Compound & Space group & Functional & Formation energy per atom [eV atom⁻¹] \\
\hline
GaTlF$_{4}$ & No. 119 & revPBE & -2.21 \\